Q: What does r²SCAN give for the (105) Fe₃Pd₈ surface [I4/mmm]?
A: The work function is 4.5 eV.

Q: What does r²SCAN give for the (112) surface of UNi2Si2 [I4/mmm]?
A: The surface energy is 1.9 J/m².

Q: What does r2SCAN+rVV10 give for AgAlSiSe4 [I-4] (elements: metals)?
A: The energy of the cheapest swap of two unlike atoms is 0.31 eV.

Task: estimate the ensemble Monte Carlo (on r2SCAN's valleys corrected by HSE06, with an input set by hand) result for RhSbAs [P21/c] (bands: hse06, direction: fastest, kelvin: 300, field: 100, length: 50, height: 0.085) (remark: with an input chosen by hand).
Answer: electron mobility along the field by Monte Carlo 510 cm²/(V s)

Q: What does HSE give for CuGa₂AsSe₂ [I4̄m2]?
A: The net moment is 0.0 μB per atom.

Task: estimate the r2SCAN+DMFT at 600 K with a fixed double counting result for Fe₅Pd [Cmmm].
Answer: resistivity's change with a tenth of the assumed scattering rate 7 %, paramagnet's power factor at 600 K by DMFT 0.0 μW/(cm K²) and paramagnet's electronic thermal conductivity at 600 K by DMFT 17.0 W/(m K)

Q: What does r2SCAN+U give for Ba₄CaCu₂V₄F₂₈ [C2]?
A: The energy of formation is -3.4 eV per atom.

Q: What does r²SCAN give for Gd₂BiO₂ [I4/mmm]?
A: The largest atomic moment is 6.85 μB, the magnetisation is 0.00 T, the size of the spin polarisation at Fermi level is 0.00 % and the lead of parallel spins over the best other order is -8 meV per magnetic atom.

Task: estimate the r2SCAN+rVV10 result for GaAlSb₂ [P4̄m2].
Answer: change of the mean refractive index with pressure -31.54 10⁻³ per GPa, largest stress-optic coefficient 28.69 per TPa, largest acousto-optic figure of merit for longitudinal sound 85.96 10⁻¹⁵ s³/kg and largest Brillouin figure n⁷p²/ρv 1537 10⁻⁹ m² s/kg

Q: What does full matrix elements in PBEsol, on HSE06's bands give for CuPt-ordered GaAlAs2 [R3m]?
A: The electron mobility from full matrix elements is 4700 cm²/(V s) and the hole mobility from full matrix elements is 270 cm²/(V s).

Q: What does r²SCAN give for In4SeS5 [Pmmn]?
A: The depth of absorption at 30.4 nm by TDDFT is 41.8 nm, the depth of absorption at 58.4 nm by TDDFT is 18.5 nm, the reflectance at 30.4 nm by TDDFT is 0.14 % and the reflectance at 58.4 nm by TDDFT is 4.4 %.

Q: What does HSE06, intrinsic part, bands filled at 300 K give for Y₂Ir₃Al [R3̄m]?
A: The spin Hall conductivity in HSE06 is 264 ħ/e S/cm and the spin Hall conductivity in HSE06 with the spin along its own flow is 244 ħ/e S/cm.

Measurements on Pb3O4 (P42/mbc) find a size of the birefringence of 0.01 (tetragonal, at 589 nm) and a refractive index of 2.5.
Q: What does r2SCANh, of the electrons alone, at long wavelengths give for red lead (Pb₃O₄)?
A: The birefringence is 0.037 and the refractive index is 2.223.

Q: What does r2SCAN+rVV10 give for Mg₄ZnS₅ [R3m]?
A: The shear modulus is 22 GPa and the Young's modulus is 60 GPa.

Task: estimate the G0W0@r2SCAN result for AlB2-type HfB₂.
Answer: narrowing of the bands at the Fermi level by G0W0 from r2SCAN -1 %, occupied bandwidth by G0W0 from r2SCAN 14.38 eV and quasiparticle weight Z at the Fermi level by G0W0 from r2SCAN 0.783

In experiments on Lu2S3 (R-3c), the density is 6.26 g/cm³ (rhombohedral, 298 K).
Q: What does HSE give for corundum-type Lu₂S₃?
A: The theoretical least direct gap is 3.89 eV, the density is 6.19 g/cm³ and the energy above competing phases is 15 meV/atom.